Simulation summary

Formula	Method	Remark	Result
Mo-site Zr next to a S-site O in an unsupported 2H-MoS₂ monolayer	r2SCAN+rVV10	not checked against measurements	formation energy when neutral (from hcp Zr, O2 gas, bcc Mo and α-S) -2.34 eV
4% biaxially tensile-strained free-standing ML 2H-WSe₂ containing one Ta_W defect	rev-vdW-DF2	not checked against measurements	E_form (neutral) relative to body-centered cubic Ta and W -0.90 eV